First-principles data

| formula | space group | case | functional | remark | E_form [eV] |
|---|---|---|---|---|---|
| ZrCoPt2 | I4/mmm | neutral Pt-on-Co antisite, 36-atom cell, from the pure elements | r2SCAN | - | -0.9 |
| BaTi4O6 | P4/mmm, #123 | neutral oxygen vacancy defect (6-fold site), 33-atom cell, from the pure elements | r2SCAN | - | 5.9 |
| Ag2CuSnSe4 | I-4, #82 | neutral copper-on-tin antisite defect, 32-atom cell, from the pure elements | PBEsol | - | 1.7 |
| RhPd3 | Pm-3m, #221 | neutral rhodium-on-palladium antisite defect, 32-atom cell, Rh-rich | MACE-MPA-0 (machine-learned potential) | - | 0.2 |
| rutile hafnium oxide | P42/mnm, #136 | neutral oxygen self-interstitial, 24-atom cell, Hf-rich | LAK | doubtful: it includes the strain energy of another functional's geometry | 7.6 |
| Al8P7As | Amm2 | neutral Al vacancy (site 5 of 6), 32-atom cell, from the pure elements | MACE-MPA-0+D3(BJ) (machine-learned potential) | doubtful: the cell, or its vacuum, may be too small for this result | 4.2 |
| LaRh2P2 | P3221, #154 | neutral hydrogen at an interstitial site, 30-atom cell, from the pure elements | r2SCAN+SOC | doubtful: it includes the strain energy of another functional's geometry | 0.6 |
| InGa4Al3N8 | Pm, #6 | neutral gallium-on-indium antisite defect, 64-atom cell, from the pure elements | SCAN+rVV10 | doubtful: it includes the strain energy of another functional's geometry | -1.7 |
| Ta2W5Mo | Pbam | neutral W vacancy (site 1 of 3), 32-atom cell, from the pure elements | TM | doubtful: it includes the strain energy of another functional's geometry | 4.3 |
| In2GaSb3 | Cm, #8 | neutral antimony self-interstitial, 30-atom cell, from the pure elements | r2SCAN | doubtful | 2.5 |
| SrMg5Bi4 | P-3m1, #164 | neutral magnesium-on-strontium antisite defect, 40-atom cell, from the pure elements | PBEsol | - | 2.1 |
| Zn6S4SeTe | Cm | neutral Zn vacancy (site 5 of 6), 36-atom cell, from the pure elements | LDA | doubtful: it includes the strain energy of another functional's geometry | 3.4 |
| yttrium bromide (YBr3) | - | neutral bromine-on-yttrium antisite defect in a sheet, 32-atom cell, Br-rich | HSE06 | doubtful: it includes the strain energy of another functional's geometry | 2.8 |
| HfPt2S2Se4 | P3m1, #156 | neutral selenium vacancy defect (site 3 of 4), 36-atom cell, from the pure elements | MACE-MPA-0+D3(BJ) (machine-learned potential) | - | 2.0 |
| Sc3Ag4Ge2 | P31m, #157 | neutral germanium vacancy defect, 27-atom cell, from the pure elements | PBEsol | - | 2.5 |
| Sc2CoNiGa10 | P4/mmm | neutral C interstitial, 28-atom cell, from the pure elements | HSE06 | doubtful: it includes the strain energy of another functional's geometry | 2.1 |
| Ba5Sr4 | I4/mmm, #139 | neutral barium vacancy defect (next to 8 Ba), 27-atom cell, Ba-rich | HSE06 | doubtful: it includes the strain energy of another functional's geometry | 0.9 |
| LaPdAgSn2 | P4/nmm | neutral Sn vacancy (4-fold site), 30-atom cell, from the pure elements | r2SCAN | - | 1.8 |
| Sc4Ru3Si | P4/mmm | neutral O interstitial, 32-atom cell, from the pure elements | PBEsol | - | -3.3 |
| PtAgCuAl9 | P4mm | neutral Pt-on-Cu antisite, 48-atom cell, from the pure elements | HSE06 | doubtful: it includes the strain energy of another functional's geometry | -2.1 |
| Ti2Ir3Rh3 | P-6m2, #187 | neutral iridium-on-rhodium antisite defect, 24-atom cell, from the pure elements | PET-OMAD-S (machine-learned potential) | - | -0.1 |
| Sc3Ru2IrAl3 | P-62m, #189 | neutral scandium vacancy defect, 27-atom cell, from the pure elements | PET-OMat-S (machine-learned potential) | - | 3.5 |
| MgCu3Zn9 | P-1, #2 | neutral copper vacancy defect (next to 2 Cu and 8 Zn), 26-atom cell, from the pure elements | LDA | doubtful: it includes the strain energy of another functional's geometry | 1.5 |
| Mn3ZnF8 | C222, #21 | neutral fluorine vacancy defect (site 1 of 3), 36-atom cell, from the pure elements | r2SCAN | not the ground state | 5.6 |
| Sr4TaTi3O12 | Im-3m, #229 | neutral titanium-on-strontium antisite defect, 40-atom cell, from the pure elements | PBEsol | - | 5.9 |
| HgP2 | P-3m1, #164 | neutral phosphorus vacancy defect, 27-atom cell, P-rich | r2SCAN+D3(BJ) | - | 1.9 |
| RbBrCl2 | R-3m, #166 | neutral rubidium vacancy defect, 48-atom cell, from the pure elements | AM05 | doubtful: it includes the strain energy of another functional's geometry | 4.5 |
| Pt3S2Se2Te2 | C2/m, #12 | neutral platinum self-interstitial, 27-atom cell, from the pure elements | r2SCAN+rVV10 | - | 1.3 |
| Sr2FeO3F | I4mm, #107 | neutral strontium vacancy defect (next to 4 F and 5 O), 28-atom cell, from the pure elements | vdW-DF2 | doubtful: it includes the strain energy of another functional's geometry | 5.9 |
| Mg14GaSn | P-6m2, #187 | neutral gallium-on-magnesium antisite defect (next to 2 Ga and 10 Mg), 32-atom cell, from the pure elements | MACE-MPA-0 (machine-learned potential) | - | -0.2 |
| Al2BP2As | P3m1, #156 | neutral arsenic vacancy defect, 54-atom cell, from the pure elements | r2SCAN+D3(BJ)-ATM | - | 4.1 |
| In5P3Sb2 | C2 | neutral In vacancy (site 2 of 3), 30-atom cell, from the pure elements | r2SCAN | - | 3.5 |